Calculated properties

Compound	Symmetry	Method	Formation energy per atom [eV per atom]
ScAlCl6	C2	r2SCAN+rVV10	-2.17
K2AcPuTe4	P2/m	r2SCAN+rVV10	-1.60
SrSiF	R-3m	r²SCAN	-2.28
La3YAl4	P4/mmm	r²SCAN	-0.40
Sr2Cu3O2Se2	I4/mmm	r²SCAN	-1.48
BaSr4In2	R-3m	r²SCAN	-0.36
CaPb2O2Cl2	C2/m	r2SCAN+rVV10	-1.99
MnTiGeO6	P42nm	r2SCAN+U	-2.33
K3Tm2ScSe6	C2/m	r2SCAN+rVV10	-1.99
TaMnRuAl	F-43m	r²SCAN	-0.44
TmAl3C3	P63/mmc	r²SCAN	-0.48
RbK2LaI6	R3	r2SCAN+rVV10	-1.69
VMoRuPt	Pmmm	r²SCAN	-0.30
Sr2Pt3CuSn4	P-4m2	r²SCAN	-0.74
Mg2NbGa4	I4/mmm	r²SCAN	-0.17
NaMgAsO4	Pnma	r²SCAN	-2.12
Cs2HfBr4Cl2	C2/m	r2SCAN+rVV10	-2.07
Hf2TiNi2Pd2As4	Pm	r²SCAN	-0.77
MgV4Se8	C2/m	r²SCAN	-0.99
TiCrIr2B2	P-62m	r²SCAN	-0.66
CaMg30FeO32	P4/mmm	r2SCAN+U	-2.99
YVO4	P4/nbm	r²SCAN	-3.22
HgInAlTe2Se2	P1	r2SCAN+rVV10	-0.55
TiRuRhSn	F-43m	r²SCAN	-0.64